## Ti5Ga (space group Cmmm, No. 65), on the lattice of Ti5Sn
r2SCAN results
electronic density of states near the Fermi level (within about 0.2 eV): 1.308 states/eV per atom
isotropic shear modulus μ (Hill approximation): 27.42 GPa
aggregate Young's modulus Y (VRH): 74.43 GPa
Poisson's ratio from the Hill-averaged bulk and shear moduli: 0.357
polycrystalline P-wave velocity: 5.066 km/s
polycrystalline transverse sound velocity: 2.388 km/s

## In2Te (space group Cmcm), at 1 GPa
rev-vdW-DF2 results
electronic density of states near the Fermi level (within about 0.2 eV): 0.438 states/eV per atom